When Pd9Sn2Pb (space group P-3m1) is calculated with LDA, the volume is 15.6 A^3/atom.